compound, symmetry, system, functional, result
Rb₂Se, Pnma, temperature: 300, DFT (r2SCAN), share of the heat-carrying phonons' scattering that is by four-phonon collisions at 300 K by the Boltzmann equation in r2SCAN 21 %; free path beyond which half of the heat is carried at 300 K by the Boltzmann equation in r2SCAN 3.7 nm
BSZr₂, P6₃/mmc, -, DFT (r2SCAN), volume 16.5 Å³ per atom
Bi₂F₄Te, R3̄m, -, DFT (r2SCAN), density 8.71 g/cm³; energy above competing phases 136 meV/atom; cohesive energy 3.40 eV/atom
SeS2, P-3m1, -, rev-vdW-DF2, volume 21.0 Å³ per atom